CdMgS3Zn (space group P1), on the lattice of MgCdZnSe3 by DD-r2SCANH => calculated E_gap 3.41 eV
Fe3Ni (space group P6_3/mmc) by LDA (remark: not the ground state) => calculated E_gap 0.00 eV
Ag8CuNi (space group Cmmm), +3% biaxial strain in the (001) plane by HISS => calculated E_gap 0.00 eV
AlGeSc2Si (space group Imm2) by HSE06 => calculated E_gap 0.00 eV
ZnAl2O4 spinel (space group Fd-3m), -2.25% uniaxial strain along [111] by HSE06 => calculated E_gap 5.93 eV
chalcopyrite AgInSe2 (space group I-42d) by HISS => calculated E_gap 1.25 eV [lab value: band gap = 1.24 eV (chalcopyrite)]
AuHf5 (space group P4/mmm) by r2SCAN => calculated E_gap 0.00 eV
CoInPdSc (space group F-43m) by GAM => calculated E_gap 0.00 eV
Ga2LuZn (space group P4/mmm) by HSE06 => calculated E_gap 0.00 eV
BGaNbTa (space group Cm) by HISS => calculated E_gap 0.00 eV
La2TiY (space group Pmmm) by HSE06 => calculated E_gap 0.00 eV
LiScIrSb (space group F-43m) by r2SCAN => calculated E_gap 1.11 eV
In2Ga2AlAs5 (space group I-4m2), +0.8% biaxial strain in the (001) plane by r2SCANh+SOC => calculated E_gap 1.12 eV
Al4Ba2GeSi3 (space group P-4m2) by HSE06 => calculated E_gap 0.00 eV
WMo2S5Se (space group P3m1) by GFN1-xTB (tight binding) (remark: doubtful: it relaxed to a cell whose proportions differ from the given one's by over 8%) => calculated E_gap 0.40 eV
CoMn (space group Pmma), +1% biaxial strain in the (001) plane, other dimensions held by PBEsol => calculated E_gap 0.00 eV
Cu4W (space group I4/m) by r2SCAN+SOC => calculated E_gap 0.00 eV
Al5Cu3 (space group P2/m) by r2SCAN+SOC => calculated E_gap 0.00 eV
alpha-cristobalite GeO2 (space group P41212) by HSE06 => calculated E_gap 5.50 eV [lab value: GeO2 (amorphous): optical gap = 5.63 eV]
BaPt3 (space group R-3m), -4.5% uniaxial strain along [11-20], other dimensions held by BEEF-vdW => calculated E_gap 0.00 eV
AlIn3P3Sb (space group Pmm2), +3% biaxial strain in the (100) plane, other dimensions held by PBEsol (remark: doubtful: the gap is so narrow that the bands may be crossed or inverted) => calculated E_gap 0.05 eV
CuF6GaLi2 (space group C2/m) by r2SCAN => calculated E_gap 2.71 eV
AtH2Na3 (space group I4/mmm), -2% biaxial strain in the (001) plane by HISS+SOC => calculated E_gap 4.16 eV
Al3NPAs (space group Imm2), -1% uniaxial strain along [010] by HSE06 => calculated E_gap 1.08 eV